Calculated properties

Q: What does rev-vdW-DF2 give for the reaction Rh(MeCp)* → Rh(cyclo[C(CH2)CHCHCHCH])* + H* on Rh(211) precovered with 5.6 O per nm² (lateral cell area: 1.07 nm²) (remark: this method puts whole depositions too far uphill; the search may have missed a lower arrangement of the layer)?
A: The reaction energy for separately adsorbed reactants and products is -0.14 eV.

Task: estimate the HSE06 ΔSCF on r2SCAN+rVV10 geometries result for an O atom (bonded to Mo, and to Al of the surface; one of 2 alike) of intact adsorbed MoO2Cl2 on AlN(0001), with three F for every four top Al atoms (coverage 1.00 per nm²) (remark: its lab check passed, but had no case like this; the slab has an unscreened polarization field; the slab's own field lowers the top's lines by roughly 0.55 eV against the substrate's; a bond of the surface opens).
Answer: O 1s binding energy (referenced to the vacuum level of the adsorbate-free surface, calibrated to one measured line) 538.73 eV